[r2SCAN] InGaZnO4 (amorphous, quench rate = 270 K/ps), O atom (bonded to 2 In and 1 Zn; 2.84 Å from the defect) at an O vacancy (charge 0; the missing O was bonded to 2 In and 1 Ga; nearest metals Ga at 1.7 Å, In at 2.0 Å, In at 2.5 Å, Zn at 2.9 Å and In at 3.0 Å) (remark: such values missed their lab check; a learned potential made the glass): quadrupole coupling C_Q of ¹⁷O = 4.89 MHz, field-gradient asymmetry η = 0.70